DFT results

## cubic intermetallic RuAl12 (Im-3), neutral C interstitial, 26 atoms per supercell
r²SCAN results
greatest distance moved by any host atom: 0.115 angstrom

## rhombohedral magnesium zinc tungsten oxide (MgZn2WO6) (R3), neutral H interstitial, 40 atoms per supercell
r²SCAN results
greatest distance moved by any host atom: 1.332 angstrom